Task: estimate the r2SCAN+SOC result for Cs2ZnTiTe4 in I-42m.
Answer: theoretical band gap 1.3 eV

Task: estimate the r2SCAN result for ordered In$_{0.8}$Al$_{0.2}$P$_{0.8}$Sb$_{0.2}$ in #160.
Answer: lattice constant a 4.199 Å, lattice constant c 51.78 Å, density 4.612 g/cm³ and mean distance to the nearest neighbour 2.530 Å

Task: estimate the PBEsol result for NbPtZn in #63 (remark: without LO-TO splitting).
Answer: highest zone-center phonon frequency 215 cm⁻¹

Q: What does TASK give for Hg2Cd2S3Se in P3m1?
A: The hole mass (harmonic mean over directions) is 0.323 m_e.